Task: estimate the r2SCAN+rVV10 result for trigonal SnB₆Se₈ (space group P3̄m1, No. 164).
Answer: D_calc 4.99 g/cm3 and atomisation energy per atom 4.43 eV atom⁻¹

Task: estimate the HSE06 hybrid DFT result for elpasolite K₂LiAlH₆.
Answer: calculated minimum direct band gap 4.03 eV

Task: estimate the r2SCAN+rVV10 result for rhombohedral Ga₃SbSe₃ (space group R3m, No. 160).
Answer: K0 49 GPa

Task: estimate the r2SCAN meta-GGA result for CoInSn2 (space group Cmmm).
Answer: magnetic moment 0.00 μB/atom

Q: What does r2SCAN+U give for tetragonal Sr₂YMnO₅ (space group P4̄2₁m, No. 113) (remark: the magnetic order is undecided)?
A: The magnetic moment is 0.44 μB/atom.

Q: What does r2SCAN meta-GGA give for tetragonal La₈Ir₅Cu (space group I4̄, No. 82)?
A: The formation enthalpy is -0.68 eV atom⁻¹.

Q: What does r2SCAN+rVV10 give for monoclinic CaY₂Te₄ (space group P2/m, No. 10)?
A: The weight loss as tellurium in the first decomposition step is 6.1 %.

Q: What does r2SCAN+rVV10 give for monoclinic FeIn₂Te₄ (space group Cm, No. 8) (remark: the magnetic order is undecided)?
A: The magnetic moment is 0.19 μB/atom.

Q: What does r2SCAN+rVV10 give for orthorhombic Ni₃BiS (space group Pmma, No. 51)?
A: The formation enthalpy is -0.12 eV atom⁻¹.

Q: What does r2SCAN+DMFT at 600 K with a fixed double counting, paramagnetic give for orthorhombic LuMnB₂ (space group Pnma, No. 62) (double counting: fixed, bands: r2scan, kelvin: 600)?
A: The charge gap of the paramagnetic DMFT solution is 0.0 eV, the long-time μ_loc (DMFT) is 0.59 μB and the largest instantaneous local magnetic moment along one axis from DMFT is 2.08 μB.

Q: What does r2SCAN+rVV10 give for orthorhombic Be₃Bi₂P₄ (space group P2₁2₁2, No. 18)?
A: The mean atomic volume is 20.1 A^3/atom.

Q: What does r2SCAN meta-GGA give for monoclinic CaScCF (space group P2₁/m, No. 11)?
A: The calculated minimum direct band gap is 0.95 eV.

Q: What does r2SCAN meta-GGA give for cubic Ni₂AlSi (space group Fm3̄m, No. 225)?
A: The K0 is 203 GPa.

Q: What does r2SCAN meta-GGA give for the (211) surface of MgCu (space group Pm-3m) (remark: perhaps lowered by a distortion)?
A: The surface energy is 1.22 J/m2.

Q: What does r2SCAN meta-GGA give for Cs4NaPb(N3)S3 (space group P1)?
A: The mean atomic volume is 31.6 A^3/atom.

Q: What does r2SCAN meta-GGA give for orthorhombic Sr₃CoNbN₄ (space group P2₁2₁2₁, No. 19) (remark: the magnetic order is undecided)?
A: The magnetic moment is 0.22 μB/atom.

Task: estimate the r2SCAN meta-GGA result for the (10-12) surface of Ti2InN (space group P63/mmc).
Answer: surface energy 1.77 J/m2

Task: estimate the r2SCAN+rVV10 result for Bi3Sb5Te2Se7S3 (space group P21/m).
Answer: magnetic moment 0.00 μB/atom

Task: estimate the r2SCAN+rVV10 result for orthorhombic Ca₂PbSnTeSe₃ (space group Pmmm, No. 47).
Answer: K0 51 GPa

Q: What does HSE06 hybrid DFT give for CuAsTeSe (space group P3m1)?
A: The calculated minimum direct band gap is 1.03 eV.

Q: What does r2SCAN+U give for tetragonal Fe₄Mo₃O₁₄ (space group P4₂/mcm, No. 132)?
A: The magnetic moment is 0.00 μB/atom.

Q: What does r2SCAN meta-GGA give for rhombohedral MgZn₂GaN₃ (space group R3m, No. 160)?
A: The K0 is 153 GPa.

Q: What does r2SCAN meta-GGA give for AgTiNbO5 (space group C2/m)?
A: The D_calc is 4.88 g/cm3, the decomposition energy ΔEd (compound minus competing phases) is 33 meV/atom and the atomisation energy per atom is 6.05 eV atom⁻¹.

Q: What does r2SCAN+rVV10 give for MnTaNb2S6 (space group P1)?
A: The largest atom-resolved magnetic moment is 4.06 μB, the magnetization is 0.00 T, the modulus of the electron spin polarization P(EF) is 0.00 % and the energy of the lowest non-ferromagnetic order relative to the ferromagnetic state is -5 meV per magnetic atom.